DFT results

Crystal & Space group & System & Theory & Result \\
\hline
C$_3$H$_3$BrN$_2$O$_3$ & P2$_1$/m, No. 11 & - & r2SCAN+rVV10 & calculated smallest direct gap 3.259 eV \\
Sc$_4$ZrO & C2/c, No. 15 & uniaxial ε_[100] = +4.5%, ε$_⊥$ = 0 & DFT (r2SCAN) & mean distance to the nearest neighbour 2.429 Å; shortest distance from Sc to its first shell of neighbours 2.232 Å; longest distance from Sc to its first shell of neighbours 2.317 Å \\
Ru$_3$Ag$_2$Mn$_7$ & P3m1, No. 156 & - & SevenNet-0 (machine-learned potential) & volume 13.0 Å³/atom \\
TaRuNi$_4$ & F-43m, No. 216 & - & DFT (r2SCAN) & energy of formation -0.19 eV/atom \\